Computed values

| Formula | Symmetry | Case | Functional | Remark | Result |
|---|---|---|---|---|---|
| decomposition of adsorbed BN to adsorbed atomic B and N on silicon-terminated IrSi(011) (b < a < c axis convention) | - | - | rev-vdW-DF2 | not checked against measurements | energy of reaction with all species adsorbed separately 2.20 eV |
| TiAlN2 | I4_1/amd | H interstitial defect, competing low-energy geometry, H–N coordination number 1, d(H–nearest ideal N site) = 0.90 Å | r2SCAN | - | Bader charge on H 0.18 e; volume of the H atom's Bader basin 2.0 Å3 |
| gaseous MoCl5(SH) | - | - | PBE0-D3(BJ) | - | molecular dipole 1.89 D; energy of the highest-lying occupied molecular orbital -8.39 eV; computed E_gap (HOMO-LUMO) 2.99 eV; ZPE correction to the electronic energy 44.6 kJ/mol; standard molar entropy at 298 K 442 J/(mol K); ω of the strongest IR band (harmonic) 392 cm⁻¹ |
| amorphous InGaZnO4 | - | Zn atom (bonded to 4 O; 3.56 Å from the defect) at an O vacancy holding one H (charge -1; as H on metal; the missing O was bonded to 3 In and 1 Zn; nearest metals Zn at 1.7 Å, In at 2.0 Å, In at 2.3 Å, In at 2.3 Å and Zn at 3.0 Å) | LAK on r2SCAN geometries | such values missed their lab check; a learned potential made the glass; it may ionize in a larger cell; metals trap two of the electrons, and in HSE06 such forms are almost never as stable as charge +1 | ⁶⁷Zn quadrupolar coupling constant C_Q -13.1 MHz |
| the gas-phase ion-pair formation e⁻ + NOI → NO⁺ + I⁻ + e⁻ | - | - | CCSD(T)//ωB97X-D3(BJ) | not checked against measurements | reaction threshold energy from thermochemistry at 0 K 6.87 eV |
| CHCCC adsorbed on Al-terminated θ-CuAl2(001) | - | - | RPBE//rev-vdW-DF2 | the same calculation in rev-vdW-DF2 missed its lab check | E_f (vs. CH4(g), H2(g)) 7.06 eV |
| Mo(C6H6)2 on a TiN(111) slab whose next N layer is fully exchanged for O | - | molecular adsorption, coverage 1.08 nm⁻² | r2SCAN+rVV10 | not checked against measurements; an idealized termination | energy of adsorption, negative when adsorption is favorable -1.42 eV |
| H-transfer step from adsorbed BH2Br to the Mo(321) surface, BH2Br* → BHBr* + H* | - | - | rev-vdW-DF2 | - | stretched B-H bond length in the TS geometry (bond breaking) 1.90 angstrom; imaginary frequency of the transition state (magnitude, rigid slab) 167 cm⁻¹; q_ads(TS), net Bader charge -1.02 e; ZPE correction to Ea,fwd -0.09 eV |
| gas-phase dissociative electron attachment e⁻ + Ta(NtBu)H → TaH⁻ + NtBu | - | - | B2GP-PLYP-D3(BJ)//ωB97X-D3(BJ) | not checked against measurements; a ground state's spin is unsure; lacks the spin-orbit correction | reaction threshold energy from thermochemistry at 0 K 5.73 eV |
| sapphire (alumina) | - | Er dopant on an Al site | DD-RSH-CAM | - | nearest-neighbour distance dNN of Er (neighbour: O), charge -2 2.11 angstrom; Er displacement from the ideal lattice site, charge state -2 0.26 angstrom |
| an extra Bi atom in amorphous SiO2 | - | mean over cells' lowest sites | HSE06 on r2SCAN geometries | not checked against measurements; a learned potential made the glass | trap level Et − Ev (3+/2+) 1.33 eV; trap level Et − Ev (2+/+) 2.39 eV; trap level Et − Ev (+/0) 3.83 eV; trap level Et − Ev (0/−) 6.23 eV |
| MoSi2 | I4/mmm | free-standing 1.65 nm diameter [100] nanowire, 51 atoms per repeat, as Mo17Si34 | PBEsol on rescaled r2SCAN geometries | this method missed its lab check on elements' work functions | Φ 4.53 eV |
| amorphous mixed oxide of indium, gallium and zinc in the atomic proportions 4:2:3 | - | In atom (neighbours O at 2.10, 2.11, 2.13, 2.24 and 2.25 Å; nearest metal Zn at 3.06 Å; 2.46 Å from the defect) at an O vacancy (charge +1; the missing O was bonded to 1 In, 1 Ga and 1 Zn; nearest metals Ga at 1.9 Å, Zn at 2.4 Å, In at 2.5 Å, Zn at 2.9 Å and In at 3.5 Å) | LAK on r2SCAN geometries | a learned potential made the glass; it may ionize in a larger cell; this form is never the stable one in HSE06 | s-orbital spin population in the atom's PAW sphere 0.003 electrons; on-site p spin magnetisation within the PAW radius 0.001 electrons; d-orbital spin population in the atom's PAW sphere 0.002 electrons |
| cubic boron arsenide | - | Sn dopant on an As site, charge state -1, free-carrier scattering neglected, defect concentration 1 × 10²⁰ cm⁻³ | r2SCAN + T-matrix and Boltzmann transport | this method missed its lab check on dopants that give free carriers | drop in κ_lat at T = 300 K 87 %; defect contribution to the thermal resistivity at 300 K 4.5 m K/kW |
| gas-phase reaction SiF4(SMe2) → SiF4 + Me2S | - | - | ωB97M-V//PBE0-D3(BJ) | not checked against measurements; a ligand is only loosely held | bond strength as the dissociation enthalpy at T = 298 K 14.9 kJ/mol; ΔG (298 K, 1 bar) -21 kJ/mol; ΔG (500 K, 1 bar) -50 kJ/mol; ΔG (700 K, 1 bar) -78 kJ/mol |
| a-AlN | - | one H2O molecule | rev-vdW-DF2 on r2SCAN+rVV10 geometries | not checked against measurements; a learned potential made the glass; for the intact gas, which may also react with the glass | insertion energy at the most favorable site (from the gas phase, negative when bound, median across 5 cells) 0.84 eV |
| amorphous SiO2 surface bearing 4.1 OH groups per nm² | - | reaction O-SiH(NMe2)2* → O-SiH(NMeCH2)* + HNMe2 (hydrogen transfer between ligands; following O-H* + SiH(NMe2)3 → O-SiH(NMe2)2* + HNMe2; the grafted Si is bonded to one O of the surface), 1.45 nm² supercell | transition-state theory on ωB97M-V//r2SCAN+rVV10 | not checked against measurements; one patch of a glass that a learned potential made; the products lie above the transition state | decadic logarithm of the kinetic constant for passing over the barrier, k in s⁻¹, at 100 °C -21.1; decadic logarithm of the kinetic constant for passing over the barrier, k in s⁻¹, at 200 °C -13.8; decadic logarithm of the kinetic constant for passing over the barrier, k in s⁻¹, at 300 °C -9.1; decadic logarithm of the kinetic constant for passing over the barrier, k in s⁻¹, at 400 °C -5.7 |
| the reactant complex of the gas-phase reaction HfI4 + SiH3OSiOSiH3 → Hf(SiI(OSiH3)2)I3 | - | singlet; second reactant: a molecular model of a twofold Si, which is a silylene; surface modeled: silica | ωB97X-D3(BJ) | - | Hf-I internuclear distance for the bond broken in going from reactants to products 2.80 angstrom; Hf-I MBO (bond broken on reaction) 0.80; r(Hf–Si) for the bond made in the reaction 2.67 angstrom; Mayer bond order of the Hf–Si bond formed in the reaction 0.74; r(Si–I) for the bond made in the reaction 2.78 angstrom; Mayer bond order of the Si–I bond formed in the reaction 0.48 |
| the gas-phase dissociative electron attachment e⁻ + CS → C + S⁻ | - | - | B2GP-PLYP-D3(BJ)//ωB97X-D3(BJ) | not checked against measurements | reaction threshold energy from thermochemistry at 0 K 5.16 eV |
| the Σ13 (001) twist grain boundary in fcc Ir | - | - | r2SCAN | this method missed its lab check | GBE (grain boundary energy) 1.387 J/m^2; volume expansion per unit grain boundary area 0.26 angstrom |
| ZrCo3B2 | R-3m | r2SCAN lattice parameters and atomic positions | r2SCAN with spin–orbit coupling | - | ⟨vF⟩ 3.52 ×10⁵ m/s |
| Cu2O(100) model of the Cu native oxide, with 5.6 bridging OH sites per nm² | - | bis(ethylcyclopentadienyl)ruthenium adsorbed on a full inhibitor layer of ethanol (bound by EtOH + OH* → C2H5O* + H2O; 5.6 per nm²), surface cell area 1.43 nm² | optB88-vdW//r2SCAN+rVV10 | not checked against measurements | adsorption energy of the intact molecule, negative when bound -0.78 eV |
| CCHCCHCHO on the (0001) surface of ruthenium | - | - | rev-vdW-DF2 | - | net Bader charge of the adsorbate -1.23 e; ΔΦ upon adsorption (1 adsorbate per 1.02 nm²) -0.41 eV; maximum harmonic vibrational wavenumber of the adsorbate 3001 cm⁻¹ |
| aqueous cleavage of the Si-O bond of Si(CH3)3-OSi(OH)3 (a cluster model of a silylated oxide or low-k film) by HF | - | associative attack at 1 molar etchant, with 3 more water molecules included explicitly | ωB97M-V/C-PCM//B3LYP-D4 | this method missed its lab check; the change with temperature is unreliable | log10 k (Eyring, per bond, k in s⁻¹, 80 °C, 1 M etchant) -8.0 |